Computed values

1. Sb2AsTe2 (C2/m): r²SCAN+D4 volume 31 Å³ per atom
2. LiCuTa2O6 (R3): DFT (r2SCAN) bulk modulus 173 GPa